Computed values

crystal, symmetry, theory, E_form [eV atom⁻¹]
Zr4Zn2N, "Fd-3m, no. 227", r²SCAN, -0.8